Computed values

At the DFT (r2SCAN) level, La3Y2Mg3 (013) [Immm] (terminated by a half-occupied layer of Mg, with Mg and Y beneath) shows a γ_surf of 0.9 J/m².
At the r²SCAN with HSE06 band edges level, V_O in X2-lutetium orthosilicate (Wyckoff position 8f (0.09, 0.49, 0.14), at the chemical potential limit most favorable to the defect) (remark: further charges may be stable) shows a defect formation energy at the valence band maximum (q = +2) of -5.72 eV, a defect formation energy at the valence band maximum (q = +1) of -1.79 eV and a defect formation energy at the valence band maximum (q = 0) of 1.32 eV.